First-principles data

With DFT-PBEsol, we obtain for CoPtNiAl$_{3}$ [P4mm] (remark: without LO-TO splitting) a highest Γ-point phonon frequency of 367 cm^-1.
With DFT-PBEsol, we obtain for Au$_{3}$Cu$_{5}$ [Cmmm] (remark: without LO-TO splitting) a highest Γ-point phonon frequency of 214 cm^-1.
Calculations on Nb$_{2}$VRh [P4/mmm] ((001)-plane biaxial strain: +1.5%) with hybrid DFT (HSE06) (remark: without LO-TO splitting) yield a highest Γ-point phonon frequency of 288 cm^-1.
With DFT (r2SCAN), we obtain for sodium azide [I4/mcm] (remark: without LO-TO splitting) a highest Γ-point phonon frequency of 2127 cm^-1.
Calculations on Sn$_{2}$Sc$_{2}$Te$_{5}$ [P$\bar{3}$m1] with DFT (LDA) (remark: without LO-TO splitting) yield a highest Γ-point phonon frequency of 235 cm^-1.
With DFT-PBEsol, we obtain for ZrAuAl [F$\bar{4}$3m] (remark: without LO-TO splitting) a highest Γ-point phonon frequency of 258 cm^-1.
With HSE06+D3(BJ), we obtain for CdAsSe3 [R-3] (remark: without LO-TO splitting) a highest Γ-point phonon frequency of 316 cm^-1.
Calculations on KCl2 [C2/m] with HISS (remark: without LO-TO splitting) yield a highest Γ-point phonon frequency of 519 cm^-1.
With MACE-MPA-0 (machine-learned potential), we obtain for Pb$_{6}$CdSTe$_{6}$ [R3m] (under biaxial strain of +1.5% in the (0001) plane, other dimensions fixed) (remark: without LO-TO splitting) a highest Γ-point phonon frequency of 200 cm^-1.
With DFT (r2SCAN), we obtain for Pb$_{2}$CdS$_{2}$Se [P$\bar{3}$m1] (at p = 3 GPa) (remark: without LO-TO splitting) a highest Γ-point phonon frequency of 260 cm^-1.
Calculations on CsHS [P21/m] (on the lattice of CsHSe) with DFT-PBEsol (remark: without LO-TO splitting) yield a highest Γ-point phonon frequency of 2575 cm^-1.
With PBEsol+SOC, we obtain for half-Heusler MgPtSn (remark: without LO-TO splitting) a highest Γ-point phonon frequency of 244 cm^-1.
With hybrid DFT (HSE06), we obtain for HfIr [P4/mmm] (keeping the NbIr lattice) (remark: without LO-TO splitting) a highest Γ-point phonon frequency of 164 cm^-1.
Calculations on Mg$_{2}$Cd$_{2}$STe$_{3}$ [Cm] ((001)-plane biaxial strain: -1.2%) with DFT (r2SCAN) (remark: without LO-TO splitting) yield a highest Γ-point phonon frequency of 289 cm^-1.
With HSEsol, we obtain for BaRu$_{2}$Sb$_{2}$ [I4/mmm] (remark: without LO-TO splitting) a highest Γ-point phonon frequency of 258 cm^-1.
Calculations on L12 trititanium aluminide with DFT (r2SCAN) (remark: without LO-TO splitting) yield a highest Γ-point phonon frequency of 300 cm^-1.